Computed values

Calculations on orthorhombic Cd₃SnS₃Te (No. 38) with hybrid DFT (HSE06) yield a density of states within about 0.2 eV of the Fermi level of 0.071 states/eV per atom.

With DFT (r2SCAN), we obtain for In2GaS (Cmcm) (-1% biaxial strain in the (010) plane) a density of states within about 0.2 eV of the Fermi level of 0.342 states/eV per atom and a mean in-plane stress, positive in tension of -0.996 GPa.

Calculations on tetragonal FeNi₆Ge (No. 123) (under uniaxial strain of +0.8% in the [001] direction) with DFT (LDA) yield a density of states within about 0.2 eV of the Fermi level of 0.780 states/eV per atom, a spin polarisation near the Fermi level of -34.90 % and a largest spin moment on one atom of 2.766 μB.

Calculations on tetragonal Cr₄BC (No. 97) with M11-L yield a density of states within about 0.2 eV of the Fermi level of 0.737 states/eV per atom.

With DFT-PBEsol, we obtain for orthorhombic Sn₃PbO (No. 63) a density of states within about 0.2 eV of the Fermi level of 0.435 states/eV per atom.

With DFT (LDA), we obtain for ε1-Cu3Ge (Pmmn) (+2% biaxial strain in the (001) plane, other dimensions held) a density of states within about 0.2 eV of the Fermi level of 0.268 states/eV per atom.

With DFT (r2SCAN), we obtain for monoclinic Co₂Cu₃Ni₃ (No. 6) a density of states within about 0.2 eV of the Fermi level of 0.700 states/eV per atom, a spin polarisation near the Fermi level of -57.52 % and a largest spin moment on one atom of 2.042 μB.

Calculations on orthorhombic Nb₃B₄ (No. 71) (biaxial ε∥ = -1%, (100) plane) with DFT-PBEsol yield a density of states within about 0.2 eV of the Fermi level of 0.280 states/eV per atom, an energy relative to the unstrained cell of 4.272 meV/atom and a mean in-plane stress, positive in tension of -6.610 GPa.